Compound, System, Functional, Remark, Result
a free-standing (011) film of 8 cation layers cut from monoclinic (P21/c) HfO2, with 5 H2O taken up on each face per 37 Å² cell, LDA on r²SCAN+rVV10 geometries, not checked against measurements; some molecules are loosely bound and turn easily; sensitive to the arrangement of H, magnitude of the difference between its faces' vacuum levels 0.02 eV
"m-ZrO2 (010) slab in vacuum (P21/c, 6 cation layers)", surface loading of 1 H2O for every 27 Å² of each face, LDA on r²SCAN+rVV10 geometries, not checked against measurements; sensitive to the arrangement of H, magnitude of the difference between its faces' vacuum levels 0.26 eV
"m-Hf0.5Zr0.5O2 (-111) slab in vacuum (P21/c, 5 cation layers)", "alternating Hf and Zr planes, 2 O replaced by NH per 44 Å² cell on each surface", r²SCAN+rVV10, not checked against measurements; sensitive to the arrangement of H, "magnitude of the difference between its faces' vacuum levels 0.02 eV; change in ionisation energy from the bare film (from the bulk band edge, mean of both faces) -1.12 eV"